Calculated properties

According to harmonic transition-state theory on rev-vdW-DF2, the reaction CH3CH2CH2* → CH3CHCH2* + H* on Ir(211) (remark: this method missed its lab check on barriers) has a log10 of the forward rate constant in s⁻¹ (200 °C) of 11.2, a log10 of the forward rate constant in s⁻¹ (300 °C) of 11.4, a log10 of the forward rate constant in s⁻¹ (400 °C) of 11.6 and a log10 of the backward rate constant in s⁻¹ (300 °C, per site at unit coverages) of 4.3.

According to harmonic transition-state theory on rev-vdW-DF2, the surface reaction CH3NHC_ads → CH3NC_ads + H_ads on single-crystal Cu(111) (remark: this method missed its lab check on barriers) has a log10 of the forward rate constant in s⁻¹ (200 °C) of -0.3, a log10 of the forward rate constant in s⁻¹ (300 °C) of 2.1, a log10 of the forward rate constant in s⁻¹ (400 °C) of 3.7 and a log10 of the backward rate constant in s⁻¹ (300 °C, per site at unit coverages) of -0.3.

At the harmonic transition-state theory on RPBE//rev-vdW-DF2 level, the elementary step TaBr5* + * → TaBr4* + Br* on Al3Ta(110) with Al termination (remark: the program warned about an electronic state) shows a log10 of the forward rate constant in s⁻¹ (200 °C) of 10.3, a log10 of the forward rate constant in s⁻¹ (300 °C) of 10.6, a log10 of the forward rate constant in s⁻¹ (400 °C) of 10.9, a log10 of the backward rate constant in s⁻¹ (300 °C, per site at unit coverages) of -0.1 and a log10 of the reaction probability per collision from the gas (300 °C) of -0.1.

At the harmonic transition-state theory on RPBE//rev-vdW-DF2 level, the reaction Ru(PhEt)(chd)* → Ru(PhEt)* + chd* on Ru(0001) precovered with 5.0 H per nm² (1.59 nm² cell, PhEt: ethylbenzene, chd: 1,3-cyclohexadiene) (remark: the search may have missed a lower arrangement of the layer; no saddle, and the path may rise further; may be too fast, as any rise to the separated fragments isn't counted; the reactant is unbound in this method, so this means little) shows a log10 of the forward rate constant in s⁻¹ (200 °C) of -25.1, a log10 of the forward rate constant in s⁻¹ (300 °C) of -18.6 and a log10 of the forward rate constant in s⁻¹ (400 °C) of -14.0.

According to harmonic transition-state theory on optB88-vdW//rev-vdW-DF2, N(CH3)2_ads + HCOOH_ads → HN(CH3)2_ads + HCOO_ads over Mo(111) (remark: the same calculation in rev-vdW-DF2 missed its lab check on barriers) has a log10 of the forward rate constant in s⁻¹ (200 °C, per site at unit coverages) of 9.3, a log10 of the forward rate constant in s⁻¹ (300 °C, per site at unit coverages) of 9.9, a log10 of the forward rate constant in s⁻¹ (400 °C, per site at unit coverages) of 10.2 and a log10 of the backward rate constant in s⁻¹ (300 °C, per site at unit coverages) of 5.7.

According to harmonic transition-state theory on r2SCAN+rVV10//rev-vdW-DF2, the surface reaction Al(C2H5)(ads) + H(ads) → Al(ads) + C2H6(ads) on Al-terminated RuAl(100) (remark: the same calculation in rev-vdW-DF2 missed its lab check on barriers; a lower minimum lies just before the saddle) has a log10 of the forward rate constant in s⁻¹ (200 °C, per site at unit coverages) of -0.7, a log10 of the forward rate constant in s⁻¹ (300 °C, per site at unit coverages) of 1.8 and a log10 of the forward rate constant in s⁻¹ (400 °C, per site at unit coverages) of 3.5.

At the harmonic transition-state theory on rev-vdW-DF2 level, the surface reaction CH2NH2_ads → CHNH2_ads + H_ads on single-crystal Ni(111) (remark: this method missed its lab check on barriers) shows a log10 of the forward rate constant in s⁻¹ (200 °C) of 8.0, a log10 of the forward rate constant in s⁻¹ (300 °C) of 8.8, a log10 of the forward rate constant in s⁻¹ (400 °C) of 9.4 and a log10 of the backward rate constant in s⁻¹ (300 °C, per site at unit coverages) of 7.9.

According to harmonic transition-state theory on r2SCAN+rVV10//rev-vdW-DF2, the reaction CH2NH* → CH2* + NH* on Co/Si-terminated CoSi(100) (remark: the same calculation in rev-vdW-DF2 missed its lab check on barriers; the energy of spin polarization is rev-vdW-DF2's; the slab's lower magnetic state isn't used) has a log10 of the forward rate constant in s⁻¹ (200 °C) of -1.8, a log10 of the forward rate constant in s⁻¹ (300 °C) of 0.9, a log10 of the forward rate constant in s⁻¹ (400 °C) of 2.8, a log10 of the backward rate constant in s⁻¹ (300 °C, per site at unit coverages) of 3.1 and a log10 of the reaction probability per collision from the gas (300 °C) of 0.0.

At the harmonic transition-state theory on RPBE//rev-vdW-DF2 level, cyclo[CH(SiI2)CHCHCHCH]* → cyclo[CH(SiI)CHCHCHCH]* + I* on Si-terminated RhSi(011) (MnP type, b < a < c) shows a log10 of the forward rate constant in s⁻¹ (200 °C) of 11.8, a log10 of the forward rate constant in s⁻¹ (300 °C) of 11.9, a log10 of the forward rate constant in s⁻¹ (400 °C) of 12.0 and a log10 of the backward rate constant in s⁻¹ (300 °C, per site at unit coverages) of 12.6.

At the harmonic transition-state theory on optB88-vdW//rev-vdW-DF2 level, the reaction CH2CH* + O* → CH2C* + OH* on Rh(111) (remark: the same calculation in rev-vdW-DF2 missed its lab check on barriers) shows a log10 of the forward rate constant in s⁻¹ (200 °C, per site at unit coverages) of 2.1, a log10 of the forward rate constant in s⁻¹ (300 °C, per site at unit coverages) of 4.1, a log10 of the forward rate constant in s⁻¹ (400 °C, per site at unit coverages) of 5.5 and a log10 of the backward rate constant in s⁻¹ (300 °C, per site at unit coverages) of 2.4.

At the harmonic transition-state theory on r2SCAN+rVV10//rev-vdW-DF2 level, the reaction AlCpI* → AlI* + (Cp)* on Al/Co-terminated CoAl(110) (remark: the same calculation in rev-vdW-DF2 missed its lab check on barriers; the energy of spin polarization is rev-vdW-DF2's; the program warned about an electronic state; the slab's lower magnetic state isn't used) shows a log10 of the forward rate constant in s⁻¹ (200 °C) of 6.5, a log10 of the forward rate constant in s⁻¹ (300 °C) of 7.7, a log10 of the forward rate constant in s⁻¹ (400 °C) of 8.5 and a log10 of the backward rate constant in s⁻¹ (300 °C, per site at unit coverages) of 9.6.

According to harmonic transition-state theory on r2SCAN+rVV10//rev-vdW-DF2, the reaction Ni(iPr-dad)2* → Ni(iPr-dad)* + iPr-dad* on Ni-terminated δ-Ni2Si(100) (axes b < a < c) (iPr-dad: 1,4-diisopropyl-1,4-diazabutadiene) (remark: the same calculation in rev-vdW-DF2 missed its lab check on barriers; may include the slab's own magnetism) has a log10 of the forward rate constant in s⁻¹ (200 °C) of 0.1, a log10 of the forward rate constant in s⁻¹ (300 °C) of 2.4 and a log10 of the forward rate constant in s⁻¹ (400 °C) of 3.9.

According to harmonic transition-state theory on rev-vdW-DF2, CCO* dissociation into CO* and C* on Pt(111) (remark: this method missed its lab check on barriers) has a log10 of the forward rate constant in s⁻¹ (200 °C) of 4.2, a log10 of the forward rate constant in s⁻¹ (300 °C) of 5.7, a log10 of the forward rate constant in s⁻¹ (400 °C) of 6.8 and a log10 of the backward rate constant in s⁻¹ (300 °C, per site at unit coverages) of 0.4.

According to harmonic transition-state theory on rev-vdW-DF2, the reaction Ti(CH3CH(CH3)O)3(NH2)* → Ti(CH3CH(CH3)OH)(CH3CH(CH3)O)2(NH)* on N/Ti-terminated TiN(100) (remark: this method missed its lab check on barriers; no saddle, and the path may rise further) has a log10 of the forward rate constant in s⁻¹ (200 °C) of -3.4, a log10 of the forward rate constant in s⁻¹ (300 °C) of -0.4, a log10 of the forward rate constant in s⁻¹ (400 °C) of 1.7 and a log10 of the backward rate constant in s⁻¹ (300 °C) of 13.0.

According to harmonic transition-state theory on rev-vdW-DF2, the reaction Ru(cyclo[CCHCHCHCHCH])* → Ru* + cyclo[CCHCHCHCHCH]* on Ru/Si-terminated CsCl-type RuSi(110) (remark: this method missed its lab check on barriers) has a log10 of the forward rate constant in s⁻¹ (200 °C) of 0.2, a log10 of the forward rate constant in s⁻¹ (300 °C) of 2.4, a log10 of the forward rate constant in s⁻¹ (400 °C) of 3.9 and a log10 of the backward rate constant in s⁻¹ (300 °C, per site at unit coverages) of 8.0.

According to harmonic transition-state theory on r2SCAN+rVV10//rev-vdW-DF2, the reaction Hf(N(CH3)2)2(NH3)* → Hf(N(CH3)2)2(NH2)* + H* on Hf/N-terminated HfN(100) (remark: the same calculation in rev-vdW-DF2 missed its lab check on barriers; the program warned about an electronic state; the barrier may be too low, as DFT didn't follow the whole path) has a log10 of the forward rate constant in s⁻¹ (200 °C) of 8.2, a log10 of the forward rate constant in s⁻¹ (300 °C) of 8.8, a log10 of the forward rate constant in s⁻¹ (400 °C) of 9.3 and a log10 of the backward rate constant in s⁻¹ (300 °C, per site at unit coverages) of -0.7.

At the harmonic transition-state theory on optB88-vdW//rev-vdW-DF2 level, the surface reaction SiCl3I_ads → SiCl2I_ads + Cl_ads on NiSi(111), Ni/Si termination (remark: the same calculation in rev-vdW-DF2 missed its lab check on barriers) shows a log10 of the forward rate constant in s⁻¹ (200 °C) of 6.2, a log10 of the forward rate constant in s⁻¹ (300 °C) of 7.5, a log10 of the forward rate constant in s⁻¹ (400 °C) of 8.4, a log10 of the backward rate constant in s⁻¹ (300 °C, per site at unit coverages) of -6.5 and a log10 of the reaction probability per collision from the gas (300 °C) of -3.8.

According to harmonic transition-state theory on optB88-vdW//rev-vdW-DF2, the reaction Ti(CH3CH(CH3)O)(CH3C(CH3)O)* → Ti(CH3CH(CH3)O)* + CH3C(CH3)O* on Si/Ti-terminated C54-TiSi2(131) (axes a < b < c) (remark: the same calculation in rev-vdW-DF2 missed its lab check on barriers; the saddle has no imaginary mode on a rigid slab; the barrier may be too low, as DFT didn't follow the whole path) has a log10 of the forward rate constant in s⁻¹ (200 °C) of -5.9, a log10 of the forward rate constant in s⁻¹ (300 °C) of -2.4, a log10 of the forward rate constant in s⁻¹ (400 °C) of 0.0 and a log10 of the backward rate constant in s⁻¹ (300 °C, per site at unit coverages) of 7.0.

At the harmonic transition-state theory on optB88-vdW//rev-vdW-DF2 level, the reaction CH3NC* + O* → CH2NC* + OH* on W(110) (remark: the same calculation in rev-vdW-DF2 missed its lab check on barriers) shows a log10 of the forward rate constant in s⁻¹ (200 °C, per site at unit coverages) of -5.6, a log10 of the forward rate constant in s⁻¹ (300 °C, per site at unit coverages) of -2.5, a log10 of the forward rate constant in s⁻¹ (400 °C, per site at unit coverages) of -0.3 and a log10 of the backward rate constant in s⁻¹ (300 °C, per site at unit coverages) of 9.6.

At the harmonic transition-state theory on r2SCAN+rVV10//rev-vdW-DF2 level, the surface reaction SiCl2N(CH3)2_ads → N(CH3)2_ads + SiCl2_ads on Mo3Si(110), Si termination (remark: the same calculation in rev-vdW-DF2 missed its lab check on barriers) shows a log10 of the forward rate constant in s⁻¹ (200 °C) of 6.7, a log10 of the forward rate constant in s⁻¹ (300 °C) of 7.9, a log10 of the forward rate constant in s⁻¹ (400 °C) of 8.7 and a log10 of the backward rate constant in s⁻¹ (300 °C, per site at unit coverages) of 10.8.

According to harmonic transition-state theory on rev-vdW-DF2, the elementary step CH3C(C)CH2* → CH2CC* + CH3* on the Mo/N termination of β-Mo2N(001) (remark: this method missed its lab check on barriers) has a log10 of the forward rate constant in s⁻¹ (200 °C) of 3.3, a log10 of the forward rate constant in s⁻¹ (300 °C) of 5.0 and a log10 of the forward rate constant in s⁻¹ (400 °C) of 6.2.

At the harmonic transition-state theory on optB88-vdW//rev-vdW-DF2 level, the reaction Mo(OH)* → Mo* + OH* on Mo/Si-terminated tetragonal MoSi2(110) (remark: the same calculation in rev-vdW-DF2 missed its lab check on barriers) shows a log10 of the forward rate constant in s⁻¹ (200 °C) of 2.2, a log10 of the forward rate constant in s⁻¹ (300 °C) of 3.9, a log10 of the forward rate constant in s⁻¹ (400 °C) of 5.0 and a log10 of the backward rate constant in s⁻¹ (300 °C, per site at unit coverages) of 10.7.

According to harmonic transition-state theory on RPBE//rev-vdW-DF2, the elementary step SiH2CH3* + * → SiHCH3* + H* on TaSi2(10-12) with Si termination (remark: further bonds break past the saddle) has a log10 of the forward rate constant in s⁻¹ (200 °C) of 12.9, a log10 of the forward rate constant in s⁻¹ (300 °C) of 13.0 and a log10 of the forward rate constant in s⁻¹ (400 °C) of 13.0.

At the harmonic transition-state theory on rev-vdW-DF2 level, the surface reaction Al(CH3)ClI* → Al(CH3)Cl* + I* on the Al-terminated γ-TiAl(110) surface (remark: this method missed its lab check on barriers) shows a log10 of the forward rate constant in s⁻¹ (200 °C) of 12.1, a log10 of the forward rate constant in s⁻¹ (300 °C) of 12.1, a log10 of the forward rate constant in s⁻¹ (400 °C) of 12.1, a log10 of the backward rate constant in s⁻¹ (300 °C, per site at unit coverages) of 11.9 and a log10 of the reaction probability per collision from the gas (300 °C) of 0.0.